Calculated properties

Task: estimate the DFT-HSE06 result for iron on the silicon site in 4H-CSi (polytype 4H, Si h-site, defect charge +2, spin 2S = 2) (remark: from a small supercell, whose images affect the defect strongly).
Answer: Fe-C bond length (4 nearest C atoms) 1.91 Å and Fe–C bond-stretching stiffness for each of the 4 C atoms closest to Fe 7.7 eV/Å²